DFT results

When a neutral Te vacancy (site 1 of 7) in Hg2Te7Zn5 (R3m) (42-atom supercell, referenced to the pure elements) is calculated with r²SCAN+D3(BJ)-ATM (remark: doubtful: it includes the strain energy of another functional's geometry), the defect formation energy is 2.10 eV.
We ran v2-sregTM on a neutral Al vacancy (site 2 of 2) in Al2BaPt (R3m) (32-atom simulation cell) and found that its density of states within about 0.4 eV of the Fermi energy is 0.651 states/eV per atom.
When the (001) surface plane of N3WY (Cmcm) (12.0-Å-thick slab) is calculated with r²SCAN, the EA is 4.80 eV.
We ran r²SCAN on Ba3SrTa2O9 (P-3m1) and found that its calculated band gap E_g is 3.94 eV.
When the (010) surface plane of LaPd2RhSn3Y2 (Amm2) (19.4-Å-thick slab) is calculated with AM05, the electron work function is 2.77 eV.
We ran PET-OMat-S (machine-learned potential) on the (100) surface plane of B2LaNRh2 (I4/mmm) (7.7-Å-thick slab) and found that its surface formation energy is 1.63 J/m².
When a neutral Ir vacancy in CaGeIr2Ti (I-4m2) (25-atom supercell, referenced to the pure elements) is calculated with r²SCAN, the defect formation energy is 2.44 eV.
When a 2D slab of BiSb3Te6 (Pm) (2-layer slab) is calculated with r²SCAN+D3(BJ), the EA is 4.27 eV.